Computed values

HSE06 hybrid DFT run on Ta2CrC3 (space group P-3m1), Cu substitutional on Cr, 1 in 8 finished: ΔE_sub = 3.62 eV
HSE06 hybrid DFT run on In3AlAs2Sb2 (space group Pmm2), Sn substitutional on As (next to 4 In), 1 in 8 finished: calculated max. energy gap near E_F = 0.309 eV, calculated energy of the lowest unoccupied state relative to the highest occupied state = 0.000 eV
rev-vdW-DF2 run on (100) W3CrB4 surface (space group Imm2), 7.7 Å film (remark: doubtful: it includes the strain energy of another functional's geometry) finished: surface energy = 4.08 J/m2
HSE06+BSE run on GaAlSeS (space group P-3m1), nanosheet, 2 layers finished: binding energy of the lowest Q = 0 exciton = 0.406 eV